Computed values

At the r²SCAN+rVV10 level, the band of the O-H stretch of weakly hydrogen-bonded OH bonded to Si (the higher in wavenumber of 2 such; 2 modes per cell) at the reacting site before the step O-H* + GaMe3 → O-GaMe2* + CH4 on SiO$_{2}$(101) (α-cristobalite, 4.9 single silanols/nm²) (supercell cross-section 1.6 nm²) (remark: such values missed their lab check in r2SCAN+rVV10; rough for a hydrogen-bonded group) shows a fundamental frequency in the Morse oscillator model of 3582 cm-1.